Calculated properties

With PBEsol + Boltzmann transport with a constant mean free path, we obtain for orthorhombic perovskite NbSrO3 (r2SCAN structure, axes a < c < b) (remark: not checked against measurements) a transverse orbital magnetoresistance Δρ/ρ (averaged over three axes, with field times mean free path at 100 T nm) of 0.47 %, a transverse orbital magnetoresistance Δρ/ρ (averaged over three axes, with field times mean free path at 1000 T nm) of 12 %, a longitudinal orbital magnetoresistance Δρ/ρ (averaged over three axes, with field times mean free path at 100 T nm) of 0.22 % and a longitudinal orbital magnetoresistance Δρ/ρ (averaged over three axes, with field times mean free path at 1000 T nm) of 6.6 %.
Calculations on Sn3Zr5 (P6_3/mcm, #193) (r2SCAN structure) with r²SCAN + Boltzmann transport with a constant mean free path (remark: not checked against measurements) yield a transverse orbital magnetoresistance Δρ/ρ (averaged over three axes, with field times mean free path at 100 T nm) of 2.1 %, a transverse orbital magnetoresistance Δρ/ρ (averaged over three axes, with field times mean free path at 1000 T nm) of 46 %, a longitudinal orbital magnetoresistance Δρ/ρ (averaged over three axes, with field times mean free path at 100 T nm) of 0.85 % and a longitudinal orbital magnetoresistance Δρ/ρ (averaged over three axes, with field times mean free path at 1000 T nm) of 15 %.